First-principles data

PBEsol, harmonic run on trigonal ZrLi₂N₂ [P3̄m1] finished: softest optical mode frequency at q = 0 in GGA-PBEsol (negative if unstable) = 213 cm^-1, highest Γ-point phonon frequency without LO-TO splitting (PBEsol) = 628 cm^-1, lowest phonon frequency at cell-doubling q-points (PBEsol, negative if imaginary) = 90 cm^-1, PBEsol minimum phonon frequency ω_min (negative if imaginary, otherwise set to 0) = 0 cm^-1, upper edge of the PBEsol phonon spectrum = 682 cm^-1, average phonon frequency (PBEsol) = 414 cm^-1
PBEsol, harmonic run on layered perovskite MgRb₂F₄ finished: softest optical mode frequency at q = 0 in GGA-PBEsol (negative if unstable) = 80 cm^-1, highest Γ-point phonon frequency without LO-TO splitting (PBEsol) = 412 cm^-1, lowest phonon frequency at cell-doubling q-points (PBEsol, negative if imaginary) = 33 cm^-1, PBEsol minimum phonon frequency ω_min (negative if imaginary, otherwise set to 0) = 0 cm^-1, upper edge of the PBEsol phonon spectrum = 494 cm^-1, average phonon frequency (PBEsol) = 211 cm^-1
PBEsol, harmonic run on rhombohedral ZnRh₂Ba [R3̄m] finished: softest optical mode frequency at q = 0 in GGA-PBEsol (negative if unstable) = 54 cm^-1, highest Γ-point phonon frequency without LO-TO splitting (PBEsol) = 251 cm^-1, lowest phonon frequency at cell-doubling q-points (PBEsol, negative if imaginary) = 31 cm^-1, PBEsol minimum phonon frequency ω_min (negative if imaginary, otherwise set to 0) = 0 cm^-1, upper edge of the PBEsol phonon spectrum = 252 cm^-1, average phonon frequency (PBEsol) = 121 cm^-1
PBEsol, harmonic run on hexagonal AgSrAs [P6₃/mmc], element: Sr finished: softest optical mode frequency at q = 0 in GGA-PBEsol (negative if unstable) = 51 cm^-1, highest Γ-point phonon frequency without LO-TO splitting (PBEsol) = 184 cm^-1, lowest phonon frequency at cell-doubling q-points (PBEsol, negative if imaginary) = 42 cm^-1, PBEsol minimum phonon frequency ω_min (negative if imaginary, otherwise set to 0) = 0 cm^-1, upper edge of the PBEsol phonon spectrum = 211 cm^-1, average phonon frequency (PBEsol) = 113 cm^-1
PBEsol, harmonic run on monoclinic Ta₂Ti₂K₄O₁₁ [Cm], element: Ti finished: softest optical mode frequency at q = 0 in GGA-PBEsol (negative if unstable) = -10 cm^-1, highest Γ-point phonon frequency without LO-TO splitting (PBEsol) = 921 cm^-1, lowest phonon frequency at cell-doubling q-points (PBEsol, negative if imaginary) = 24 cm^-1, upper edge of the PBEsol phonon spectrum = 966 cm^-1